DFT results

Within r²SCAN+rVV10//rev-vdW-DF2, the reaction Rh(C2H4)2(acac)* → Rh(CH3C(O)CHC(CH2)O)(C2H4)2* + H* on Rh(111) precovered with 15.9 Si per nm² (1.57 nm² cell, acac: acetylacetonate) (remark: this method puts whole depositions too far uphill; the slab's lower magnetic state isn't used) is found to have a reaction energy (each species adsorbed separately) of -1.85 eV.